According to GGA-PBE, Fe1 S1 Sb1 [Fdd2] (no spin) has a D_calc of 6.92 g/cc and an atomisation energy per atom of 3.89 eV/atom. In the lab, Fe1 S1 Sb1 (gudmundite, P21/c) shows a density of 6.72 g/cm³ (mineral, specific gravity).
According to GGA-PBE, foordite SnNb2O6 has a D_calc of 5.50 g/cc, an energy relative to the most stable decomposition products of -18 meV atom⁻¹ and an atomisation energy per atom of 6.36 eV/atom.
According to r²SCAN, TaMnB3 [Cmcm] has a D_calc of 10.02 g/cc, an energy relative to the most stable decomposition products of 16 meV atom⁻¹, an atomisation energy per atom of 6.58 eV/atom and a density of states at the Fermi energy of 0.26 per eV per atom.
According to GGA-PBE, SrCu2SiSe4 [Ama2] has a D_calc of 4.86 g/cc, an energy relative to the most stable decomposition products of -3 meV atom⁻¹ and an atomisation energy per atom of 3.71 eV/atom.
At the r2SCAN+rVV10 level, Hg4CdO5 (mercury cadmium oxide) [C2] shows a D_calc of 10.71 g/cc, an energy relative to the most stable decomposition products of 9 meV atom⁻¹ and an atomisation energy per atom of 2.47 eV/atom.
According to GGA-PBE, the Rh-Pt-Zn compound RhPt3Zn4 [Im-3m] has a D_calc of 13.77 g/cc, an energy relative to the most stable decomposition products of 15 meV atom⁻¹, an atomisation energy per atom of 3.86 eV/atom and a density of states at the Fermi energy of 0.18 per eV per atom.
According to GGA-PBE, CaMnP2 (calcium manganese phosphide) [I-42d] has a D_calc of 3.13 g/cc, an energy relative to the most stable decomposition products of 384 meV atom⁻¹, an atomisation energy per atom of 3.68 eV/atom and a density of states at the Fermi energy of 0.27 per eV per atom.
According to r²SCAN, Mg2MnH7 (magnesium manganese hydride) [Imm2] has a D_calc of 2.56 g/cc, an energy relative to the most stable decomposition products of 40 meV atom⁻¹ and an atomisation energy per atom of 2.48 eV/atom.